Calculated properties

Calculations on LiTaO3 [R3c] (LiNbO3-type structure, in biaxial tension in (0001), equal strains in the plane, free along its normal) with r²SCAN (remark: past the first instability in r2SCAN) yield a mean in-plane true stress (at 8% biaxial strain) of 12.7 GPa and a mean in-plane true stress (at 10% biaxial strain) of 13.2 GPa.
Calculations on boron arsenide [F-43m] (isotropic in-plane tensile strain, (111) orientation, out-of-plane lattice spacing optimized) with RPBE yield a mean in-plane true stress (at 24% biaxial strain) of 23.2 GPa.
With PBEsol, we obtain for cadmium telluride [F-43m] (isotropic in-plane tensile strain, (110) orientation, out-of-plane lattice spacing optimized) a mean in-plane true stress (at 0.8% biaxial strain) of 0.53 GPa, a mean in-plane true stress (at 2% biaxial strain) of 1.31 GPa, a mean in-plane true stress (at 4% biaxial strain) of 2.58 GPa, a mean in-plane true stress (at 6% biaxial strain) of 3.73 GPa, a mean in-plane true stress (at 8% biaxial strain) of 4.74 GPa and a mean in-plane true stress (at 10% biaxial strain) of 5.56 GPa.
Calculations on ruthenium monosilicide [Pm-3m] (isotropic in-plane tensile strain, (110) orientation, out-of-plane lattice spacing optimized) with RPBE yield a mean in-plane true stress (at 0.8% biaxial strain) of 2.85 GPa, a mean in-plane true stress (at 2% biaxial strain) of 6.79 GPa and a mean in-plane true stress (at 4% biaxial strain) of 12.5 GPa.
With PBEsol, we obtain for Al3Sc [Pm-3m] (L12 structure, in biaxial tension in (110), equal strains in the plane, free along its normal) a mean in-plane true stress (at 12% biaxial strain) of 14.0 GPa.